Computed values

Compound & System & Theory & Remark & Result \\
\hline
Cu(100)-supported Nb6 cluster & most stable structure that is 3D or stands on the surface & r2SCAN+rVV10 & - & smallest Nb-Nb separation within the cluster 2.27 Å; d_min to surface Cu 2.49 Å; net atomic charge summed over the cluster, Bader method 1.89 e; cluster net spin magnetic moment from Hirshfeld analysis 0.1 Bohr magnetons; adhesion energy relative to the free cluster frozen in its supported geometry (positive = bound) 13.06 eV \\
a 6-atom Nb cluster on Ir(111) & lowest heaped or upright form & r2SCAN+rVV10 & the program warned about an electronic state & smallest Nb-Nb separation within the cluster 2.60 Å; d_min to surface Ir 2.42 Å; net atomic charge summed over the cluster, Bader method 3.82 e; cluster net spin magnetic moment from Hirshfeld analysis 0.2 Bohr magnetons; adhesion energy relative to the free cluster frozen in its supported geometry (positive = bound) 22.98 eV \\